{"formula": "ordered Zr₀.₅Ti₀.₅Se₂", "sg": "P2/m", "case": "(100)-plane biaxial strain: +2.4%", "xc": "r2SCAN+D3(BJ)", "lattice constant a [Å]": 6.005, "lattice constant b [Å]": 3.759, "lattice constant c [Å]": 6.513, "density [g/cm³]": 5.139, "mean distance to the nearest neighbour [Å]": 2.608, "shortest distance from Zr to its first shell of neighbours [Å]": 2.687}
{"formula": "ZnHgSe2", "sg": "P4/mmm", "case": "at 1.5 GPa", "xc": "PBE", "volume [Å³ per atom]": 21.6}